Computed values

| Formula | Space group | Theory | Result |
|---|---|---|---|
| Ca2Ni3AlGe4 | P-4m2 | r2SCAN meta-GGA | occupation n_4p per Ge atom 3.3; occupied Ge 4p band center relative to the Fermi level -3.29 eV |
| In₂HfTeO₈ | Cmmm | r2SCAN meta-GGA | V_zz at the In nucleus 7.87 ×10²¹ V/m²; quadrupole asymmetry parameter for indium 0.56; In quadrupolar coupling constant C_Q (absolute value) 147 MHz; highest-frequency In NQR line 23.8 MHz; V_zz at the Hf nucleus 50.6 ×10²¹ V/m²; quadrupole asymmetry parameter for hafnium 0.78 |